Relaxed structures from a DFT study of F on N's site next to Mg on Ga's site in GaN (P63mc)

They can include metastable forms and reference structures, such as a clean host or a free molecule. Learned potentials proposed many of the starting structures, and made any amorphous part.

A periodic cell (FGa77MgN77, charge +1), relaxed in HSE06:
156
Lattice="11.1469 -2.7582 5.178 -1.5924 -8.2745 10.356 6.3697 -5.5163 -10.356" pbc="T T T"
N 7.965 -6.433 -8.394
Ga 6.369 -7.357 -7.774
N 6.366 -7.358 -5.819
N 9.561 -7.361 -5.818
N 12.739 -7.352 -5.804
N 4.77 -4.595 -5.818
Ga 6.373 -9.194 -5.182
Ga 7.965 -6.465 -5.222
Ga 4.775 -6.435 -5.186
Ga 11.151 -6.438 -5.185
N 6.368 -9.195 -3.225
N 9.551 -9.194 -3.223
N 12.739 -9.194 -3.23
N 15.925 -9.193 -3.221
N 4.775 -6.442 -3.239
N 7.96 -6.449 -3.228
N 11.143 -6.433 -3.224
N 3.175 -3.673 -3.237
N 6.35 -3.665 -3.217
Ga 7.956 -4.593 -2.922
Ga 4.771 -10.113 -2.592
Ga 7.96 -10.116 -2.59
Ga 11.151 -10.116 -2.598
Ga 14.33 -10.111 -2.593
Ga 6.35 -7.361 -2.604
Ga 9.566 -7.364 -2.603
Ga 12.742 -7.36 -2.596
Ga 15.92 -7.355 -2.594
Ga 4.744 -4.613 -2.579
N 4.712 -4.647 -0.67
N 6.368 -12.871 -0.633
N 4.768 -10.122 -0.639
N 7.958 -10.105 -0.633
N 11.155 -10.112 -0.643
N 14.333 -10.104 -0.641
N 3.172 -7.375 -0.639
N 6.356 -7.354 -0.645
N 9.562 -7.354 -0.643
N 12.732 -7.352 -0.641
F 8.003 -4.619 -0.629
N 11.153 -4.602 -0.643
N 3.188 -1.839 -0.635
Ga 4.776 -11.96 0.005
Ga 7.958 -11.952 0.004
Ga 11.15 -11.954 -0.006
Ga 14.333 -11.938 0
Ga 6.348 -9.222 -0.001
Ga 9.571 -9.228 -0.002
Ga 12.744 -9.192 -0.001
Ga 4.741 -6.428 0.002
Ga 11.158 -6.442 0.015
Ga 14.325 -6.435 -0.004
Ga 3.182 -3.691 -0.009
Mg 6.299 -3.636 0.005
Ga 1.603 -0.92 0.006
Ga 7.958 -6.688 0.085
N 9.559 -14.711 1.95
N 11.147 -11.949 1.948
N 6.369 -9.188 1.948
N 9.556 -9.189 1.947
N 12.738 -9.192 1.95
N 1.589 -6.435 1.95
N 3.187 -3.682 1.95
N 4.778 -11.951 1.96
N 14.331 -11.952 1.952
N 7.96 -11.95 1.961
N 3.182 -9.194 1.951
N 4.772 -6.438 1.953
N 7.963 -6.437 1.957
N 11.144 -6.433 1.956
N 6.381 -3.685 2.014
N 9.558 -3.678 1.96
Ga 6.37 -12.871 2.592
Ga 9.56 -12.877 2.578
Ga 12.737 -12.869 2.588
Ga 4.772 -10.109 2.583
Ga 7.963 -10.108 2.581
Ga 11.15 -10.115 2.588
Ga 14.327 -10.116 2.589
Ga 3.18 -7.353 2.587
Ga 6.344 -7.356 2.604
Ga 9.57 -7.361 2.611
Ga 12.742 -7.357 2.594
Ga 1.597 -4.596 2.585
Ga 4.788 -4.592 2.593
Ga 7.944 -4.586 2.607
Ga 11.164 -4.606 2.614
Ga 6.371 -1.853 2.592
Ga 3.195 -1.845 2.576
N 14.33 -15.632 4.549
N 9.56 -12.873 4.537
N 12.735 -12.877 4.541
N 1.598 -10.115 4.533
N 4.777 -10.103 4.536
N 7.965 -10.102 4.535
N 11.143 -10.114 4.54
N 3.181 -7.353 4.539
N 6.369 -7.35 4.544
N 9.551 -7.353 4.548
N 12.721 -7.356 4.541
N 1.591 -4.596 4.541
N 6.367 -12.868 4.572
N 4.773 -4.603 4.552
N 7.975 -4.603 4.551
N 11.151 -4.594 4.552
Ga 4.747 -11.932 5.149
Ga 7.988 -11.935 5.134
Ga 12.733 -14.711 5.18
Ga 11.152 -11.951 5.172
Ga 14.321 -11.959 5.177
Ga 3.184 -9.185 5.175
Ga 6.371 -9.187 5.173
Ga 9.56 -9.191 5.178
Ga 12.737 -9.194 5.174
Ga 1.595 -6.432 5.177
Ga 4.772 -6.435 5.182
Ga 7.961 -6.435 5.186
Ga 11.146 -6.436 5.185
Ga 3.187 -3.686 5.175
Ga 6.37 -3.679 5.167
Ga 9.557 -3.679 5.187
N 12.737 -14.71 7.132
N 11.145 -11.951 7.129
N 7.974 -11.943 7.127
N 3.176 -9.188 7.12
N 6.376 -9.188 7.119
N 9.555 -9.193 7.132
N 1.587 -6.434 7.13
N 4.775 -6.439 7.133
N 7.963 -6.434 7.133
N 11.147 -6.436 7.133
Ga 9.568 -12.877 7.753
Ga 12.741 -12.872 7.759
Ga 1.597 -10.114 7.771
Ga 4.775 -10.074 7.778
Ga 7.959 -10.092 7.755
Ga 11.15 -10.11 7.763
Ga 0.001 -7.354 7.771
Ga 3.18 -7.352 7.77
Ga 6.37 -7.349 7.769
Ga 9.555 -7.349 7.764
N 7.958 -10.103 9.713
N 11.143 -10.113 9.72
N 4.791 -10.03 9.687
N 3.176 -7.336 9.721
N 6.384 -7.335 9.718
N 9.555 -7.345 9.717
Ga 3.197 -9.184 10.346
Ga 11.186 -11.946 10.359
Ga 8.181 -11.823 10.444
Ga 6.348 -9.168 10.36
Ga 9.572 -9.162 10.357
N 11.144 -11.952 12.307
N 6.371 -9.191 12.312
N 9.552 -9.197 12.307
Ga 7.954 -10.091 12.964

A periodic cell (FGa77MgN77, charge -1), relaxed in HSE06:
156
Lattice="11.1469 -2.7582 5.178 -1.5924 -8.2745 10.356 6.3697 -5.5163 -10.356" pbc="T T T"
N 7.958 -6.434 -8.401
Ga 6.363 -7.359 -7.777
N 4.754 -4.606 -5.854
N 6.365 -7.363 -5.826
N 9.557 -7.358 -5.825
N 12.737 -7.347 -5.805
Ga 6.362 -9.2 -5.173
Ga 7.961 -6.456 -5.221
Ga 4.777 -6.436 -5.189
Ga 11.147 -6.435 -5.185
N 6.289 -3.643 -3.343
N 6.374 -9.169 -3.218
N 9.551 -9.185 -3.223
N 12.736 -9.196 -3.226
N 15.921 -9.198 -3.23
N 4.783 -6.436 -3.243
N 7.966 -6.426 -3.249
N 11.143 -6.437 -3.234
N 3.163 -3.667 -3.246
Ga 7.926 -4.549 -2.951
Ga 4.784 -10.101 -2.588
Ga 7.96 -10.101 -2.585
Ga 11.146 -10.114 -2.587
Ga 14.328 -10.12 -2.596
Ga 12.736 -7.358 -2.596
Ga 15.911 -7.358 -2.618
Ga 6.377 -7.326 -2.562
Ga 9.559 -7.348 -2.571
Ga 4.75 -4.594 -2.603
F 7.736 -3.763 -1.243
N 4.705 -4.624 -0.687
N 11.179 -4.618 -0.651
N 6.363 -12.863 -0.634
N 4.797 -10.085 -0.634
N 7.957 -10.092 -0.635
N 11.161 -10.127 -0.637
N 14.339 -10.118 -0.642
N 3.194 -7.356 -0.637
N 9.595 -7.397 -0.636
N 12.75 -7.367 -0.645
N 6.438 -7.274 -0.618
N 3.17 -1.829 -0.64
Ga 11.155 -11.964 -0.011
Ga 14.337 -11.956 0
Ga 4.779 -11.931 -0.007
Ga 7.944 -11.923 -0.001
Ga 3.189 -9.185 -0.01
Ga 9.567 -9.204 0
Ga 12.746 -9.202 -0.004
Ga 6.394 -9.126 -0.007
Ga 11.159 -6.455 -0.004
Ga 4.798 -6.408 -0.009
Ga 14.325 -6.433 -0.014
Ga 3.18 -3.684 -0.018
Mg 6.285 -3.596 0.007
Ga 1.588 -0.915 -0.001
Ga 8.111 -6.265 0.062
Ga 9.51 -3.87 0.059
N 11.153 -11.954 1.945
N 4.773 -11.945 1.949
N 3.178 -9.186 1.942
N 6.37 -9.184 1.943
N 3.184 -3.68 1.947
N 9.548 -14.705 1.952
N 7.958 -11.944 1.955
N 14.336 -11.947 1.953
N 9.567 -9.201 1.954
N 12.745 -9.195 1.952
N 7.97 -6.468 2.039
N 1.587 -6.434 1.951
N 4.777 -6.434 1.954
N 11.145 -6.439 1.955
N 6.381 -3.682 2.028
N 9.563 -3.676 2.015
Ga 6.366 -12.867 2.577
Ga 9.561 -12.872 2.571
Ga 12.744 -12.876 2.579
Ga 4.777 -10.094 2.561
Ga 7.963 -10.097 2.574
Ga 11.154 -10.118 2.587
Ga 14.341 -10.108 2.59
Ga 6.368 -7.352 2.6
Ga 9.561 -7.368 2.613
Ga 12.736 -7.354 2.588
Ga 3.187 -7.345 2.581
Ga 1.595 -4.595 2.589
Ga 4.792 -4.591 2.593
Ga 7.955 -4.609 2.613
Ga 11.152 -4.603 2.605
Ga 3.189 -1.843 2.574
Ga 6.371 -1.85 2.588
N 6.364 -12.865 4.541
N 9.569 -12.873 4.52
N 12.745 -12.868 4.535
N 1.596 -10.11 4.531
N 4.773 -10.085 4.506
N 7.964 -10.097 4.523
N 11.15 -10.114 4.543
N 12.719 -7.354 4.541
N 3.177 -7.344 4.536
N 1.588 -4.592 4.544
N 14.333 -15.617 4.551
N 6.359 -7.358 4.56
N 9.558 -7.365 4.567
N 4.768 -4.6 4.557
N 7.964 -4.601 4.576
N 11.147 -4.6 4.557
Ga 4.727 -11.922 5.091
Ga 7.992 -11.933 5.115
Ga 12.735 -14.704 5.171
Ga 11.156 -11.951 5.171
Ga 3.179 -9.181 5.168
Ga 6.369 -9.195 5.182
Ga 9.556 -9.199 5.192
Ga 12.749 -9.191 5.173
Ga 1.586 -6.431 5.178
Ga 4.771 -6.436 5.187
Ga 7.959 -6.442 5.183
Ga 11.142 -6.439 5.189
Ga 3.183 -3.679 5.181
Ga 6.367 -3.677 5.171
Ga 9.553 -3.674 5.173
N 12.73 -14.705 7.122
N 11.145 -11.952 7.123
N 7.991 -11.948 7.062
N 3.166 -9.175 7.112
N 6.374 -9.211 7.131
N 9.543 -9.209 7.147
N 1.584 -6.422 7.13
N 4.774 -6.44 7.14
N 7.96 -6.446 7.139
N 11.142 -6.442 7.141
Ga 9.555 -12.878 7.759
Ga 12.738 -12.868 7.76
Ga 1.588 -10.107 7.762
Ga 4.756 -10.095 7.779
Ga 7.952 -10.141 7.804
Ga 11.145 -10.115 7.77
Ga -0.004 -7.35 7.767
Ga 6.368 -7.37 7.773
Ga 9.549 -7.367 7.777
Ga 3.174 -7.347 7.771
N 11.147 -10.115 9.722
N 4.725 -9.957 9.691
N 6.389 -7.355 9.723
N 9.554 -7.376 9.73
N 3.155 -7.305 9.72
N 7.96 -10.2 9.76
Ga 6.358 -9.215 10.344
Ga 3.163 -9.147 10.348
Ga 11.148 -11.952 10.354
Ga 9.53 -9.231 10.363
N 11.14 -11.947 12.308
N 6.371 -9.193 12.31
N 9.555 -9.184 12.318
Ga 7.96 -10.109 12.946

A periodic cell (FGa77MgN77, charge +1), relaxed in DD-r2SCAN (18.4% exact exchange):
156
Lattice="11.0986 -2.7462 5.1569 -1.5855 -8.2385 10.3138 6.342 -5.4924 -10.3138" pbc="T T T"
N 7.93 -6.406 -8.359
Ga 6.342 -7.326 -7.741
N 6.339 -7.327 -5.794
N 9.52 -7.33 -5.794
N 12.684 -7.321 -5.781
N 4.75 -4.575 -5.793
Ga 6.345 -9.156 -5.159
Ga 4.754 -6.408 -5.164
Ga 7.93 -6.436 -5.198
Ga 11.103 -6.411 -5.163
N 6.341 -9.156 -3.211
N 9.51 -9.155 -3.21
N 12.684 -9.155 -3.217
N 15.856 -9.153 -3.207
N 4.754 -6.415 -3.225
N 7.926 -6.422 -3.213
N 11.095 -6.407 -3.211
N 3.162 -3.657 -3.224
N 6.324 -3.65 -3.202
Ga 7.922 -4.574 -2.9
Ga 4.751 -10.07 -2.581
Ga 7.925 -10.073 -2.579
Ga 11.103 -10.073 -2.587
Ga 14.268 -10.068 -2.581
Ga 6.322 -7.33 -2.592
Ga 9.525 -7.333 -2.592
Ga 12.686 -7.329 -2.585
Ga 15.852 -7.324 -2.582
Ga 4.723 -4.593 -2.568
N 4.692 -4.628 -0.667
N 6.34 -12.816 -0.63
N 4.748 -10.078 -0.636
N 7.923 -10.062 -0.63
N 11.107 -10.069 -0.64
N 14.271 -10.061 -0.638
N 3.158 -7.344 -0.636
N 6.329 -7.321 -0.642
N 9.521 -7.322 -0.64
N 12.677 -7.321 -0.638
F 7.973 -4.602 -0.631
N 11.103 -4.584 -0.64
N 3.174 -1.832 -0.632
Ga 4.755 -11.908 0.006
Ga 7.923 -11.9 0.005
Ga 11.101 -11.903 -0.005
Ga 14.271 -11.887 0.001
Ga 6.321 -9.182 0
Ga 9.53 -9.188 -0.001
Ga 12.689 -9.153 0
Ga 4.721 -6.401 0.003
Ga 11.11 -6.415 0.015
Ga 14.263 -6.408 -0.003
Ga 3.169 -3.676 -0.008
Mg 6.277 -3.624 0.002
Ga 1.596 -0.916 0.007
Ga 7.924 -6.654 0.083
N 9.518 -14.648 1.942
N 11.099 -11.898 1.941
N 14.269 -11.901 1.944
N 3.169 -9.155 1.943
N 12.683 -9.153 1.943
N 6.341 -9.149 1.941
N 9.514 -9.149 1.94
N 1.583 -6.408 1.942
N 4.751 -6.411 1.946
N 7.929 -6.409 1.948
N 11.096 -6.406 1.949
N 3.173 -3.666 1.943
N 4.758 -11.9 1.953
N 7.925 -11.898 1.954
N 6.354 -3.671 2.006
N 9.516 -3.664 1.951
Ga 6.342 -12.815 2.583
Ga 9.519 -12.821 2.569
Ga 12.682 -12.814 2.578
Ga 4.752 -10.066 2.574
Ga 7.928 -10.065 2.572
Ga 11.102 -10.072 2.578
Ga 14.265 -10.073 2.579
Ga 3.166 -7.322 2.577
Ga 6.317 -7.324 2.594
Ga 9.529 -7.329 2.601
Ga 12.687 -7.326 2.584
Ga 1.59 -4.577 2.576
Ga 4.768 -4.573 2.582
Ga 7.91 -4.567 2.598
Ga 11.115 -4.587 2.604
Ga 3.181 -1.838 2.567
Ga 6.344 -1.845 2.581
N 14.268 -15.565 4.531
N 9.518 -12.818 4.52
N 12.68 -12.822 4.523
N 1.59 -10.072 4.515
N 4.757 -10.06 4.519
N 7.93 -10.06 4.517
N 11.095 -10.071 4.522
N 3.167 -7.322 4.521
N 6.341 -7.319 4.525
N 9.509 -7.322 4.53
N 12.666 -7.325 4.523
N 1.584 -4.577 4.523
N 4.753 -4.583 4.534
N 7.94 -4.584 4.533
N 11.102 -4.575 4.534
N 6.34 -12.813 4.555
Ga 4.728 -11.881 5.131
Ga 7.953 -11.885 5.116
Ga 6.342 -3.664 5.147
Ga 12.678 -14.648 5.16
Ga 11.104 -11.9 5.152
Ga 14.259 -11.908 5.157
Ga 9.518 -9.151 5.158
Ga 12.682 -9.155 5.153
Ga 3.17 -9.146 5.154
Ga 6.343 -9.148 5.153
Ga 1.588 -6.405 5.157
Ga 4.751 -6.408 5.161
Ga 7.926 -6.408 5.166
Ga 11.098 -6.409 5.165
Ga 3.173 -3.671 5.154
Ga 9.516 -3.664 5.167
N 12.682 -14.647 7.103
N 7.939 -11.892 7.101
N 11.097 -11.899 7.101
N 9.513 -9.154 7.104
N 3.162 -9.149 7.091
N 6.348 -9.148 7.09
N 1.58 -6.407 7.101
N 4.754 -6.412 7.104
N 7.928 -6.407 7.105
N 11.099 -6.409 7.105
Ga 9.527 -12.822 7.722
Ga 12.686 -12.817 7.729
Ga 1.589 -10.071 7.74
Ga 11.101 -10.067 7.733
Ga 4.754 -10.031 7.747
Ga 7.924 -10.049 7.724
Ga 0 -7.323 7.74
Ga 3.166 -7.321 7.739
Ga 6.343 -7.317 7.738
Ga 9.514 -7.318 7.733
N 4.771 -9.987 9.648
N 7.922 -10.061 9.674
N 11.094 -10.07 9.681
N 3.162 -7.305 9.682
N 6.356 -7.304 9.679
N 9.513 -7.314 9.678
Ga 11.136 -11.896 10.317
Ga 3.183 -9.145 10.305
Ga 6.321 -9.128 10.319
Ga 9.53 -9.124 10.316
Ga 8.141 -11.776 10.4
N 11.095 -11.901 12.257
N 6.343 -9.151 12.262
N 9.51 -9.158 12.257
Ga 7.919 -10.048 12.912

A periodic cell (FGa77MgN77, charge -1), relaxed in DD-r2SCAN (18.4% exact exchange):
156
Lattice="11.0986 -2.7462 5.1569 -1.5855 -8.2385 10.3138 6.342 -5.4924 -10.3138" pbc="T T T"
N 7.923 -6.408 -8.365
Ga 6.336 -7.33 -7.743
N 6.337 -7.333 -5.8
N 9.516 -7.329 -5.799
N 12.682 -7.318 -5.78
N 4.733 -4.588 -5.829
Ga 4.756 -6.41 -5.166
Ga 7.926 -6.43 -5.197
Ga 11.099 -6.409 -5.162
Ga 6.335 -9.162 -5.149
N 6.261 -3.629 -3.329
N 12.681 -9.158 -3.211
N 15.853 -9.16 -3.215
N 6.346 -9.131 -3.203
N 9.51 -9.148 -3.208
N 4.762 -6.411 -3.228
N 7.932 -6.399 -3.232
N 11.095 -6.412 -3.219
N 3.149 -3.654 -3.231
Ga 7.891 -4.529 -2.937
Ga 4.764 -10.06 -2.575
Ga 7.925 -10.059 -2.572
Ga 11.097 -10.072 -2.574
Ga 14.266 -10.079 -2.583
Ga 9.517 -7.319 -2.557
Ga 12.681 -7.329 -2.583
Ga 15.842 -7.328 -2.605
Ga 4.73 -4.577 -2.591
Ga 6.35 -7.296 -2.549
F 7.715 -3.726 -1.247
N 4.687 -4.606 -0.683
N 6.335 -12.81 -0.63
N 7.923 -10.051 -0.631
N 11.112 -10.084 -0.632
N 14.277 -10.077 -0.637
N 4.777 -10.043 -0.63
N 9.552 -7.366 -0.63
N 3.181 -7.327 -0.633
N 12.695 -7.338 -0.641
N 6.412 -7.244 -0.613
N 11.126 -4.6 -0.647
N 3.156 -1.823 -0.636
Ga 4.758 -11.882 -0.005
Ga 7.91 -11.874 0.002
Ga 11.106 -11.914 -0.008
Ga 14.275 -11.906 0.003
Ga 9.525 -9.165 0.003
Ga 12.691 -9.164 -0.002
Ga 3.176 -9.148 -0.008
Ga 6.367 -9.088 -0.004
Ga 4.778 -6.383 -0.007
Ga 11.111 -6.43 -0.002
Ga 14.263 -6.407 -0.011
Ga 3.169 -3.67 -0.016
Mg 6.27 -3.588 0.004
Ga 1.581 -0.913 0.001
Ga 8.074 -6.236 0.065
Ga 9.46 -3.86 0.057
N 9.506 -14.644 1.947
N 4.752 -11.896 1.943
N 7.923 -11.894 1.949
N 11.105 -11.904 1.939
N 14.274 -11.898 1.948
N 9.525 -9.164 1.949
N 12.69 -9.157 1.945
N 3.164 -9.149 1.936
N 6.343 -9.146 1.937
N 1.581 -6.408 1.945
N 4.757 -6.408 1.948
N 11.096 -6.413 1.949
N 3.17 -3.666 1.941
N 7.936 -6.443 2.033
N 6.354 -3.669 2.021
N 9.521 -3.663 2.006
Ga 6.339 -12.814 2.568
Ga 9.519 -12.818 2.562
Ga 12.689 -12.822 2.571
Ga 4.756 -10.053 2.553
Ga 7.928 -10.055 2.566
Ga 11.106 -10.077 2.579
Ga 14.279 -10.067 2.582
Ga 3.173 -7.316 2.573
Ga 6.341 -7.323 2.592
Ga 9.52 -7.338 2.604
Ga 12.681 -7.324 2.58
Ga 1.589 -4.578 2.58
Ga 4.772 -4.573 2.584
Ga 7.921 -4.592 2.607
Ga 11.102 -4.585 2.595
Ga 3.175 -1.837 2.566
Ga 6.344 -1.845 2.578
N 14.272 -15.552 4.533
N 6.336 -12.811 4.525
N 9.528 -12.82 4.504
N 12.69 -12.814 4.518
N 1.588 -10.069 4.514
N 7.93 -10.055 4.507
N 11.102 -10.072 4.527
N 4.752 -10.043 4.49
N 3.164 -7.315 4.519
N 6.331 -7.328 4.544
N 12.665 -7.324 4.524
N 1.582 -4.575 4.527
N 4.747 -4.582 4.539
N 11.098 -4.582 4.539
N 9.517 -7.335 4.55
N 7.93 -4.584 4.561
Ga 4.706 -11.873 5.071
Ga 7.958 -11.884 5.096
Ga 3.164 -9.143 5.149
Ga 12.68 -14.643 5.151
Ga 11.108 -11.902 5.153
Ga 6.341 -9.158 5.164
Ga 9.515 -9.161 5.174
Ga 12.694 -9.154 5.154
Ga 1.579 -6.406 5.159
Ga 4.751 -6.41 5.167
Ga 7.925 -6.417 5.165
Ga 11.094 -6.414 5.17
Ga 3.17 -3.666 5.163
Ga 6.339 -3.664 5.152
Ga 9.511 -3.661 5.154
N 7.958 -11.898 7.034
N 12.675 -14.643 7.094
N 11.097 -11.903 7.096
N 6.347 -9.175 7.104
N 9.502 -9.171 7.12
N 3.152 -9.138 7.084
N 1.577 -6.397 7.103
N 4.754 -6.414 7.112
N 7.926 -6.421 7.112
N 11.094 -6.416 7.114
Ga 9.514 -12.824 7.729
Ga 12.683 -12.814 7.73
Ga 1.581 -10.066 7.732
Ga 11.097 -10.074 7.741
Ga -0.004 -7.321 7.738
Ga 3.16 -7.317 7.742
Ga 6.341 -7.341 7.744
Ga 9.508 -7.338 7.748
Ga 4.735 -10.054 7.75
Ga 7.918 -10.1 7.776
N 7.926 -10.158 9.723
N 11.099 -10.073 9.684
N 4.705 -9.916 9.654
N 3.142 -7.276 9.683
N 6.362 -7.325 9.685
N 9.512 -7.347 9.693
Ga 11.097 -11.903 10.314
Ga 6.331 -9.177 10.304
Ga 9.489 -9.194 10.324
Ga 3.149 -9.111 10.309
N 11.092 -11.898 12.26
N 6.343 -9.155 12.262
N 9.514 -9.146 12.27
Ga 7.926 -10.069 12.894

A periodic cell (FGa77MgN77, charge -1), relaxed in r2SCAN:
156
Lattice="11.1433 -2.7573 5.1844 -1.5919 -8.2718 10.3687 6.3676 -5.5145 -10.3687" pbc="T T T"
N 7.956 -6.434 -8.411
Ga 6.362 -7.359 -7.783
N 4.753 -4.607 -5.86
N 6.363 -7.363 -5.832
N 9.555 -7.359 -5.832
N 12.733 -7.348 -5.812
Ga 6.361 -9.199 -5.176
Ga 7.958 -6.456 -5.224
Ga 4.776 -6.436 -5.192
Ga 11.144 -6.435 -5.189
N 7.964 -6.427 -3.251
N 6.286 -3.643 -3.345
N 6.372 -9.168 -3.221
N 9.548 -9.185 -3.226
N 12.732 -9.195 -3.228
N 15.917 -9.197 -3.233
N 4.781 -6.437 -3.246
N 11.14 -6.438 -3.237
N 3.162 -3.668 -3.249
Ga 7.923 -4.55 -2.954
Ga 4.783 -10.1 -2.588
Ga 7.957 -10.1 -2.585
Ga 11.142 -10.113 -2.587
Ga 14.323 -10.119 -2.595
Ga 12.732 -7.358 -2.596
Ga 15.906 -7.358 -2.618
Ga 6.374 -7.326 -2.562
Ga 9.556 -7.349 -2.57
Ga 4.748 -4.596 -2.603
F 7.744 -3.754 -1.247
N 4.706 -4.625 -0.687
N 11.172 -4.619 -0.652
N 6.361 -12.862 -0.634
N 4.796 -10.084 -0.634
N 7.955 -10.091 -0.635
N 11.157 -10.125 -0.636
N 14.335 -10.117 -0.641
N 3.193 -7.357 -0.637
N 9.591 -7.395 -0.635
N 12.747 -7.368 -0.645
N 6.437 -7.273 -0.617
N 3.169 -1.83 -0.64
Ga 11.151 -11.962 -0.007
Ga 14.333 -11.954 0.003
Ga 4.777 -11.93 -0.004
Ga 7.942 -11.921 0.002
Ga 3.188 -9.185 -0.007
Ga 9.563 -9.202 0.003
Ga 12.742 -9.202 -0.001
Ga 6.392 -9.124 -0.004
Ga 11.157 -6.456 -0.001
Ga 4.797 -6.409 -0.006
Ga 14.321 -6.433 -0.01
Ga 3.181 -3.685 -0.015
Mg 6.292 -3.602 0.006
Ga 1.588 -0.917 0.001
Ga 8.107 -6.257 0.064
Ga 9.501 -3.875 0.059
N 11.15 -11.952 1.949
N 3.177 -9.185 1.945
N 6.368 -9.183 1.946
N 3.184 -3.681 1.95
N 9.545 -14.703 1.955
N 4.771 -11.943 1.952
N 7.956 -11.942 1.958
N 14.331 -11.946 1.957
N 9.563 -9.2 1.958
N 12.741 -9.194 1.955
N 7.967 -6.467 2.041
N 1.587 -6.434 1.954
N 4.776 -6.434 1.957
N 11.141 -6.439 1.958
N 6.38 -3.684 2.029
N 9.558 -3.678 2.017
Ga 6.365 -12.865 2.583
Ga 9.558 -12.87 2.577
Ga 12.74 -12.874 2.586
Ga 4.776 -10.093 2.567
Ga 7.96 -10.096 2.581
Ga 11.15 -10.117 2.594
Ga 14.336 -10.108 2.596
Ga 6.366 -7.352 2.606
Ga 9.558 -7.367 2.619
Ga 12.731 -7.353 2.595
Ga 3.186 -7.345 2.588
Ga 1.596 -4.596 2.595
Ga 4.792 -4.592 2.599
Ga 7.952 -4.61 2.623
Ga 11.147 -4.604 2.61
Ga 6.37 -1.853 2.593
Ga 3.188 -1.845 2.58
N 6.362 -12.863 4.547
N 9.567 -12.872 4.527
N 12.741 -12.866 4.541
N 1.594 -10.109 4.538
N 4.771 -10.083 4.513
N 7.962 -10.096 4.53
N 11.146 -10.112 4.549
N 12.716 -7.354 4.547
N 3.177 -7.344 4.542
N 1.588 -4.593 4.55
N 14.329 -15.615 4.557
N 6.357 -7.357 4.567
N 9.555 -7.364 4.573
N 4.767 -4.601 4.563
N 7.962 -4.602 4.585
N 11.143 -4.601 4.562
Ga 4.725 -11.921 5.1
Ga 7.99 -11.931 5.124
Ga 12.731 -14.702 5.18
Ga 11.152 -11.95 5.181
Ga 3.177 -9.18 5.177
Ga 6.367 -9.195 5.192
Ga 9.554 -9.198 5.202
Ga 12.745 -9.191 5.182
Ga 1.585 -6.431 5.187
Ga 4.77 -6.436 5.196
Ga 7.956 -6.443 5.194
Ga 11.139 -6.439 5.198
Ga 3.183 -3.681 5.191
Ga 6.365 -3.678 5.182
Ga 9.55 -3.675 5.183
N 12.726 -14.702 7.131
N 11.142 -11.95 7.133
N 7.99 -11.946 7.071
N 3.164 -9.175 7.121
N 6.373 -9.211 7.141
N 1.583 -6.423 7.14
N 4.773 -6.44 7.149
N 7.958 -6.446 7.149
N 9.541 -9.208 7.156
N 11.138 -6.442 7.15
Ga 9.553 -12.876 7.771
Ga 12.734 -12.866 7.772
Ga 1.588 -10.106 7.774
Ga 4.754 -10.093 7.793
Ga 7.951 -10.14 7.818
Ga 11.142 -10.114 7.782
Ga -0.005 -7.35 7.78
Ga 6.367 -7.37 7.786
Ga 9.547 -7.367 7.79
Ga 3.173 -7.346 7.784
N 11.143 -10.114 9.735
N 4.724 -9.958 9.705
N 6.387 -7.355 9.736
N 9.551 -7.376 9.743
N 3.154 -7.305 9.733
N 7.959 -10.2 9.774
Ga 11.142 -11.95 10.369
Ga 6.356 -9.214 10.359
Ga 9.527 -9.23 10.38
Ga 3.163 -9.147 10.364
N 11.136 -11.946 12.324
N 6.368 -9.193 12.326
N 9.552 -9.183 12.334
Ga 7.958 -10.108 12.964
